DFT results

| crystal | symmetry | system | theory | remark | result |
|---|---|---|---|---|---|
| Sm2Ti2O5S2 | I4/mmm, #139 | F_O, site 8g at 0 0.5 0.1, in the growth that favours it most | r²SCAN with HSE06 band edges | further charges may be stable | energy of formation for net charge +1 with the electron chemical potential at the VBM -1.32 eV |
| PdSnSe4 | P2/m, #10 | - | r²SCAN+rVV10 | - | monolayer ionization energy 5.91 eV; depth of the monolayer conduction band minimum below the vacuum level 5.24 eV; single-layer thickness (outermost atoms, center to center) 3.02 Å; centre-to-centre layer separation in the crystal 5.61 Å; shortest interlayer contact 3.39 Å |